Calculated properties

Calculations on the initial uptake of bis(cyclopentadienyl)dimethylhafnium after the inhibitor (dimethylamino)trimethylsilane (100 Pa; a full layer wherever it stays) on pair of bare W(110) and, as its reference, amorphous SiO2 with 4.1 OH/nm² (precursor at 10 Pa) with transition-state theory on rev-vdW-DF2//r2SCAN+rVV10 (no better than guessing on published processes) (remark: this method missed its lab check on sticking probabilities; first steps on ideal surfaces, not a film's selectivity; one patch of a glass that a learned potential made; the slab has a lower form; this approach missed its lab check on selectivity; uptake on SiO2 is rough; uptake on W(110) is rough) yield a log10 of the relative uptake rate on W(110) versus SiO2 at 150 °C of 10.6 and a log10 of the relative uptake rate on W(110) versus SiO2 at 250 °C of 7.2.